Mg6AlO8 [Fm-3m], neutral O vacancy (6-fold site), 60-atom cell, from the pure elements by GGA-PBEsol → E_f 2.0 eV